Computed values

Q: What does r²SCAN+rVV10 give for substitutional Au on the Cu site (Au_Cu) (site 1 of 2) in lanthanum copper bismuth oxide La3Cu2BiO8 (P4mm) (sublattice concentration 1/4)?
A: The mean density of states in a window of roughly ±0.4 eV centred on E_F is 0.106 states/eV per atom, the total spin magnetic moment of the cell is 0.394 μ_B and the highest spin magnetic moment among all atomic sites is 0.138 μ_B.

Q: What does r2SCAN give for HgGa2Po4 (I-42m)?
A: The unit-cell parameter a is 6.178 Å, the lattice parameter c is 12.93 Å, the crystallographic density D_x is 7.916 g/cm3, the average distance from each atom to its closest neighbor is 2.785 Å and the separation of the closest pair of atoms is 2.761 Å.